HSE06 hybrid DFT run on wurtzite-stannite Ag2HgSnSe4 finished: theoretical minimum direct band gap = 0.43 eV, theoretical band gap in the presence of spin-orbit coupling = 0.38 eV
HSE06 hybrid DFT run on Mg2CdZnSe4 [I-42m] finished: theoretical minimum direct band gap = 2.67 eV